When the reaction Ru(EtCp)2 → C14H17Ru* + H* (by C-H scission; Ru(EtCp)2 = bis(ethylcyclopentadienyl)ruthenium) at a full inhibitor layer of imidazole (bound by imidazole → C3H3N2* + ½ H2; 6.1 per nm²), less one molecule per cell, on bare Cu(111) (1.48 nm² cell, gas at 10 Pa) is calculated with transition-state theory on optB88-vdW//r2SCAN+rVV10 (remark: not checked against measurements; assumes that the H is carried off; with estimated vibrations), the log10 of the net turnover frequency in s⁻¹ at 150 °C, neglecting competing reactions is -16.3, the log10 of the net turnover frequency in s⁻¹ at 250 °C, neglecting competing reactions is -13.3 and the log10 of the net turnover frequency in s⁻¹ at 350 °C, neglecting competing reactions is -11.2.